DFT results

Ge on Zn's site near the interface of amorphous HfO2 on amorphous InGaZn4O7, 1.7 Å into the amorphous InGaZn4O7 from interface 1; HISS (remark: one site in one model; shallow levels aren't counted); stable charge state q for any E<sub>F</sub> in the a-InGaZn<sub>4</sub>O<sub>7</sub> gap: 2 e